Mg4SSeTe2 [P-42m], +0.5% biaxial strain in the (001) plane
functional: PBEsol
volume per atom: 28.6 Å³ per atom

HfZrNi$_{6}$ [P$\bar{6}$m2], -1.5% biaxial strain in the (10-10) plane, other dimensions held
functional: PET-OMat-S (machine-learned potential)
strain energy E$_{s}$: 7.787 meV/atom
mean in-plane stress (negative in compression): -6.724 GPa

Ga$_{2}$SbAs [P$\bar{4}$m2]
functional: LDA
E$_{f}$: -0.19 eV/atom

tetragonal NaCoTi2O6 [P4mm, no. 99]
functional: PBE+U
E$_{f}$: -2.66 eV/atom